Calculated properties

## Rh5PdSe8 (I-4m2), neutral Se-on-Rh antisite (4-fold site), 28-atom cell, from the pure elements
DFT-PBEsol results
defect formation energy: 1.53 eV

## SrO4Cl2, neutral Sr vacancy in a sheet, 28-atom cell, from the pure elements
MS0 results
defect formation energy: 9.08 eV

## ordered GaP0.625As0.375 (R3m), neutral phosphorus monovacancy (site 5 of 5), 48-atom cell, chemical potentials of the pure elements
BEEF-vdW results
remark: doubtful: it includes the strain energy of another functional's geometry
defect formation energy: 3.00 eV

## CuIn2Bi2 (C2/c), neutral interstitial indium, 30-atom cell, chemical potentials of the pure elements
DFT-r2SCAN results
remark: doubtful
defect formation energy: 1.07 eV

## TaWGe2Si2 (P4/mmm), neutral germanium on the tungsten site, 24-atom cell, chemical potentials of the pure elements
DFT-HSE06 results
remark: doubtful: it includes the strain energy of another functional's geometry
defect formation energy: 4.57 eV

## Sr2MgIr4Ge3 (P-4m2), neutral C interstitial, 30-atom cell, from the pure elements
DFT-HSE06 results
remark: doubtful: it includes the strain energy of another functional's geometry
defect formation energy: 1.69 eV

## LaAg8Zn4 (C2/m), neutral interstitial carbon atom, 26-atom cell, chemical potentials of the pure elements
r2SCAN+D3(BJ)+SOC results
remark: doubtful: it includes the strain energy of another functional's geometry
defect formation energy: 2.43 eV

## Mg5P8 (C2/m), neutral magnesium on the phosphorus site (site 1 of 3), in the phosphorus-rich limit, using a cell of 26 atoms
DFT-PBEsol results
defect formation energy: 3.69 eV

## MgZr4N5 (I4/m), neutral nitrogen monovacancy (next to 2 Mg and 4 Zr), 30-atom cell, chemical potentials of the pure elements
DFT-r2SCAN results
defect formation energy: 4.19 eV

## Sr3InO (Pm-3m), neutral oxygen monovacancy, 40-atom cell, chemical potentials of the pure elements
DFT-HSE06 results
remark: doubtful: it includes the strain energy of another functional's geometry
defect formation energy: 5.88 eV

## In2Al2AsSb3 (P1), neutral aluminum on the arsenic site, 32-atom cell, chemical potentials of the pure elements
SCAN results
remark: doubtful: it includes the strain energy of another functional's geometry
defect formation energy: 2.40 eV

## HgMnF6 (R-3), neutral fluorine monovacancy, 32-atom cell, chemical potentials of the pure elements
DFT-r2SCAN results
defect formation energy: 3.02 eV